compound; space group; system; functional; remark; magnetization M [μ_B/atom]; expt.
Sr3Ni2Sn4O14; C2; -; PBE+U; -; 0.09; -
Mn4HgPb; P-6m2; +2.4% biaxial strain in the (10-10) plane, other dimensions held; WC; -; 0.03; -
murdochite-type Ni6MnO8; -; -; PBE; not the ground state; 0.91; -
Ca2OsO4; Cmce; -; rSCAN; -; 0.29; -
Bi2RuGaO6; P4/mmm; at 8 GPa; HSEsol; -; 0.12; -
NiBN2; P-6m2; on the lattice of FeBN2; rev-vdW-DF2; -; 0.00; -
Ba2Mg17Co4; I-42m; -; PBE; -; 0.00; -
FeCo2Si; Fm-3m; -1% biaxial strain in the (001) plane; PW91; -; 1.28; unstrained FeCo2Si (L2_1 Heusler, Fm-3m): saturation moment per atom = 1.5 μB
MnZnO3; R32; +3% biaxial strain in the (0001) plane; r²SCAN; -; 0.00; -
hexagonal MnNiGe; -; +3% uniaxial strain along [1-100]; r²SCAN; -; 1.23; -
TiCo2Al; P4/mmm; -; LDA; -; 0.07; TiCo2Al (L2_1 Heusler, Fm-3m): saturation moment per atom = 0.185 μB
Bi2CrCoO6; P4mm; -; PBE; -; 0.29; -